DFT results

Within HSE06 hybrid DFT, a Mo-on-Al substitution (6-fold site) in theta-Al2O3 (1 in 12) is found to have a lattice constant a of 11.94 Å, a lattice constant b of 2.950 Å, a lattice constant c of 5.646 Å, a mean distance from the doped site to its 6 nearest neighbours of 2.093 Å and a change in volume per atom of 3.429 %.

Ti8Ta6Al in R-3 was studied in r2SCAN meta-GGA, where its lattice constant a equals 7.308 Å, its lattice constant c equals 17.00 Å, its density equals 9.478 g/cm³, its mean distance to the nearest neighbour equals 2.730 Å and its shortest distance between two atoms equals 2.715 Å.